DFT results

P42/nmc tetragonal Hf0.5Zr0.5O2 containing 6.25% aluminum and 6.25% tantalum on the metal sites, epitaxially strained to the (001) plane of the polar phase at 0% biaxial strain, in its own lowest-energy orientation, single Hf14Zr14Al2Ta2O64 SQS by LDA (remark: the same calculation in r2SCAN+rVV10 missed its lab check; the tetragonal cell is distorted, and is tetragonal only on average) => mean static permittivity (at fixed strain) 32.9, static permittivity normal to the film (at fixed strain, with its fourfold axis in the film's plane) 38.1, lowest principal static permittivity (at fixed strain) 18.9, middle principal static permittivity (at fixed strain) 37.7, highest principal static permittivity (at fixed strain) 41.9
reactant complex of the gas-phase reaction Hf(CH3)2Cp2 + Si(OH)3(Si(OH)3) → Hf(Si(OH)3)(CH3)Cp2 + Si(OH)3(CH3), singlet; second reactant: a molecular model of an oxygen vacancy, which is an Si-Si bond; surface modeled: silica by ωB97X-D3(BJ) => Si-C distance (bond that the reaction forms) 3.75 Å, Si-C Mayer bond order (bond that the reaction forms) 0.00
clean tungsten (110) surface, ordered monolayer of the phosphonic acid C7H9O3P (R-PO(OH)2 → RPO3H* + ½ H2, R = benzyl), molecules packed at 4.04 per nm², 2 to a cell by rev-vdW-DF2 (remark: this kind of calculation missed its lab check; such tilts were far too large) => mean tilt of the tails from the surface normal 53 degrees
amorphous Si3N4 with 4.3 NH2 and 4.3 NH per nm², etch step (*N)3Si(NH2) + HF(g) + HF(g) → (*N)2SiF(NH2) + *NH + HF(g) (HF breaking the Si-N back bond, with a second HF as the proton's relay), initial Si site coordination: 4 N at 1.73/1.73/1.79/1.79 Å, A_cell = 1.16 nm² by transition-state theory on HSE06-D3(BJ)//r²SCAN+rVV10 (remark: r2SCAN+rVV10 missed its lab check on barriers; a higher saddle may lie on the way; its edge-sharing tetrahedra may be unusually reactive; one patch of a glass that a learned potential made; one site of one small amorphous model; the saddle may be that of another motion; the surface is metastable, as it has a lower form) => log10 of the rate constant of crossing the barrier in s⁻¹ (from the adsorbed state, 25 °C) -2.0, log10 of the rate constant of crossing the barrier in s⁻¹ (from the adsorbed state, 250 °C) 4.2, log10 of the rate constant of crossing the barrier in s⁻¹ (from the adsorbed state, 600 °C) 7.5
pristine Ru(0001), band of the rock of CH3 bonded to N (mixed with the Ta-N stretch of N bonded to two C, Ru and Ta; the 4th highest in wavenumber of 4 such; one mode per cell) at the reacting site after the step Ta(NMe2)5 → Ta(NMe2)4* + NMe2*, A_cell = 1.0 nm² by r²SCAN+rVV10 (remark: not checked against measurements; the product may have lower forms) => infrared intensity (per cell, field normal to the surface) 0.4 km/mol
bare GaSb(110), etch step (*Sb)2(*SbH)GaCl → the surface without it + GaCl(g) (GaCl leaving; once the site has reacted with 1 HCl), 1.58 nm² cell by r²SCAN+rVV10 => zero-point correction to the reaction energy (to the separated products) -0.05 eV
monoclinic hafnium(IV) oxide, Y–Sc defect pair (YHf–ScHf), charge -1, spin 1/2, about C1 symmetry, nucleus: Hf with 7 O at 2.02 to 2.21 Å, 2.17 Å from the atom with the most spin by r²SCAN on HSE06 geometries (remark: this charge is never the stable one) => net spin on the atom (in its Voronoi cell) -0.015 electrons
amorphous gallium-zinc oxide (5:1 Ga:Zn), O atom (bonded to 4 Ga; 2.93 Å from the defect) at an O vacancy holding two H (charge +2; as one H on metal and a hydroxyl; the missing O was bonded to 3 Ga; nearest metals Ga at 1.9 Å, Ga at 2.0 Å, Ga at 2.1 Å, Zn at 3.0 Å and Ga at 3.1 Å) by LAK on r²SCAN geometries (remark: such values missed their lab check; a learned potential made the glass) => quadrupole coupling C_Q of ¹⁷O 2.99 MHz